LDA run on ZrSnSe2Te2 [P3m1] finished: density of states within about 0.2 eV of the Fermi level = 0.306 states/eV per atom
PBEsol run on O2 Sr1 [No. 63] finished: static dielectric constant = 7.0
SevenNet-0+D3(BJ) (machine-learned potential) run on F2 O6 Sb2 Zr1 [No. 164] finished: lowest optical phonon at the zone centre (negative if imaginary) = -28.68 cm⁻¹
r2SCAN run on Au1 Co1 Ga1 Ti1 [No. 119], external pressure of 4 GPa finished: lowest optical phonon at the zone centre (negative if imaginary) = 132.2 cm⁻¹